{"formula": "C adatom overlayer on Ni/Si-terminated NiSi(111)", "case": "periodic surface cell of 1.16 square nanometres", "xc": "r2SCAN+rVV10//rev-vdW-DF2", "remark": "not checked against measurements; the surface itself rearranges", "mean formation energy per adsorbate (6.9 per nm², against CH4(g) and H2(g)) [eV]": 2.12, "mean formation energy per adsorbate (8.6 per nm², against CH4(g) and H2(g)) [eV]": 2.15, "mean formation energy per adsorbate (9.5 per nm², against CH4(g) and H2(g)) [eV]": 2.23, "mean formation energy per adsorbate (10.4 per nm², against CH4(g) and H2(g)) [eV]": 2.29}
{"formula": "SiH₃* on W(110)", "case": "periodic surface cell of 1.14 square nanometres", "xc": "RPBE//rev-vdW-DF2", "remark": "lies above a mixture of thinner and denser layers in rev-vdW-DF2", "mean formation energy per adsorbate (1.8 per nm², against SiH4(g) and H2(g)) [eV]": -1.90, "mean formation energy per adsorbate (2.6 per nm², against SiH4(g) and H2(g)) [eV]": -1.87}
{"formula": "adlayer of MoCp on Mo(110)", "case": "periodic surface cell of 1.75 square nanometres", "xc": "RPBE//rev-vdW-DF2", "remark": "not checked against measurements; lies above a mixture of thinner and denser layers in rev-vdW-DF2", "mean formation energy per adsorbate (1.1 per nm², against Mo(s), CH4(g) and H2(g)) [eV]": 5.92, "mean formation energy per adsorbate (2.3 per nm², against Mo(s), CH4(g) and H2(g)) [eV]": 6.03}
{"formula": "atomic Br adlayer on Si-terminated TaSi₂(10-12)", "case": "periodic surface cell of 1.53 square nanometres", "xc": "r2SCAN+rVV10//rev-vdW-DF2", "remark": "not checked against measurements; the surface itself rearranges", "mean formation energy per adsorbate (7.9 per nm², against Br2(g)) [eV]": -1.85, "mean formation energy per adsorbate (9.2 per nm², against Br2(g)) [eV]": -1.68}
{"formula": "adsorbed OH layer on the Si-terminated (210) surface of HfSi (lattice constants b < c < a)", "case": "periodic surface cell of 1.07 square nanometres", "xc": "r2SCAN+rVV10//rev-vdW-DF2", "remark": "not checked against measurements; lies above a mixture of thinner and denser layers in rev-vdW-DF2", "mean formation energy per adsorbate (5.6 per nm², against H2O(g) and H2(g)) [eV]": -1.18, "mean formation energy per adsorbate (11.2 per nm², against H2O(g) and H2(g)) [eV]": -1.00}
{"formula": "NH₂/NiAl(110), Al/Ni-terminated surface", "case": "periodic surface cell of 0.94 square nanometres", "xc": "optB88-vdW//rev-vdW-DF2", "remark": "not checked against measurements", "mean formation energy per adsorbate (1.1 per nm², against NH3(g) and H2(g)) [eV]": -0.53, "mean formation energy per adsorbate (4.3 per nm², against NH3(g) and H2(g)) [eV]": -0.46, "mean formation energy per adsorbate (6.4 per nm², against NH3(g) and H2(g)) [eV]": -0.43, "mean formation energy per adsorbate (8.5 per nm², against NH3(g) and H2(g)) [eV]": -0.43}
{"formula": "an adlayer of SiCl on Rh(111)", "case": "1.01 nm² cell", "xc": "r2SCAN+rVV10//rev-vdW-DF2", "remark": "the slab's lower magnetic state isn't used", "mean formation energy per adsorbate (7.9 per nm², against SiH4(g), HCl(g) and H2(g)) [eV]": -3.08, "mean formation energy per adsorbate (8.9 per nm², against SiH4(g), HCl(g) and H2(g)) [eV]": -2.92, "mean formation energy per adsorbate (9.9 per nm², against SiH4(g), HCl(g) and H2(g)) [eV]": -2.66}
{"formula": "adlayer of TiCp on Al-terminated γ-TiAl(110)", "case": "periodic surface cell of 1.37 square nanometres", "xc": "RPBE//rev-vdW-DF2", "remark": "not checked against measurements", "mean formation energy per adsorbate (0.7 per nm², against Ti(s), CH4(g) and H2(g)) [eV]": 4.85, "mean formation energy per adsorbate (2.2 per nm², against Ti(s), CH4(g) and H2(g)) [eV]": 4.98, "mean formation energy per adsorbate (2.9 per nm², against Ti(s), CH4(g) and H2(g)) [eV]": 5.05, "mean formation energy per adsorbate (3.7 per nm², against Ti(s), CH4(g) and H2(g)) [eV]": 5.64, "mean formation energy per adsorbate (4.4 per nm², against Ti(s), CH4(g) and H2(g)) [eV]": 6.09}
{"formula": "adlayer of CHC on the Si termination of MnP-type RhSi(011) in the b < a < c setting", "case": "periodic surface cell of 1.58 square nanometres", "xc": "optB88-vdW//rev-vdW-DF2", "remark": "not checked against measurements", "mean formation energy per adsorbate (0.6 per nm², against CH4(g) and H2(g)) [eV]": 3.35, "mean formation energy per adsorbate (2.5 per nm², against CH4(g) and H2(g)) [eV]": 3.32, "mean formation energy per adsorbate (3.2 per nm², against CH4(g) and H2(g)) [eV]": 3.47, "mean formation energy per adsorbate (8.8 per nm², against CH4(g) and H2(g)) [eV]": 3.81, "mean formation energy per adsorbate (10.1 per nm², against CH4(g) and H2(g)) [eV]": 3.86}
{"formula": "acac adlayer/CoSi₂(110) (Co/Si termination)", "case": "1.62 nm² cell, acac: acetylacetonate", "xc": "r2SCAN+rVV10//rev-vdW-DF2", "remark": "not checked against measurements; the surface itself rearranges", "mean formation energy per adsorbate (4.9 per nm², against CH4(g), H2O(g) and H2(g)) [eV]": 5.66}
{"formula": "Ru(10-15) surface with an ethylcyclopentadienyl adlayer", "case": "periodic surface cell of 1.69 square nanometres", "xc": "optB88-vdW//rev-vdW-DF2", "remark": "not checked against measurements; a forced packing, past saturation", "mean formation energy per adsorbate (4.7 per nm², against CH4(g) and H2(g)) [eV]": 5.98}
{"formula": "adlayer of Cp on Ni-terminated δ-Ni2Si(100) (axes b < a < c)", "case": "periodic surface cell of 1.57 square nanometres", "xc": "optB88-vdW//rev-vdW-DF2", "remark": "not checked against measurements; at best metastable in rev-vdW-DF2; a forced packing, past saturation", "mean formation energy per adsorbate (5.1 per nm², against CH4(g) and H2(g)) [eV]": 5.80}